First-principles data

formula & symmetry & theory & remark & energy of mixing from In3Ga5C6 and Tl5In3C6 in the Pm structure [meV/atom] \\
\hline
TlIn$_{3}$Ga$_{4}$C$_{6}$ & Pm & PET-MAD-S 1.6 (machine-learned potential) & doubtful: the cell and its end members may not have kept one structure & 29.42 \\